First-principles data

Task: estimate the DFT-PBEsol result for ScSbGa2O6 [Pcc2].
Answer: highest zone-centre vibration of the computed cell 720.2 cm⁻¹

Q: What does DFT-PBEsol give for TlSbF$_{6}$ (thallium(I) hexafluoroantimonate) [C2/m, #12] ((001) plane strained biaxially by -1%)?
A: The lattice constant a is 8.267 Å, the lattice constant b is 6.923 Å, the lattice constant c is 5.908 Å, the density is 4.734 g/cm³, the mean distance to the nearest neighbour is 2.019 Å and the shortest distance from Sb to its first shell of neighbours is 1.904 Å.

Q: What does BLYP give for Mg$_{4}$ZnS$_{2}$Se$_{3}$ [Imm2, #44] ((001) plane strained biaxially by -1.5%)?
A: The calculated band gap is 2.63 eV.

Q: What does DFT-PBEsol give for RbBiSeTe [R3m]?
A: The energy of formation is -0.68 eV per atom.

Task: estimate the PBEsol+SOC result for Sr$_{2}$MnPbTe$_{4}$ [P2/m, #10].
Answer: net moment 0.62 μB per atom

Q: What does PET-MAD-S 1.6 (machine-learned potential) give for InGa$_{2}$AlP$_{4}$ [P-42m, #111]?
A: The volume is 21.6 Å³ per atom.

Q: What does DFT-HSE06 give for TaRh5 [P-62m]?
A: The calculated band gap is 0.00 eV.

Q: What does rSCAN give for Sn$_{5}$Ge$_{4}$Si [R3m, #160]?
A: The density of states within about 0.2 eV of the Fermi level is 0.104 states/eV per atom.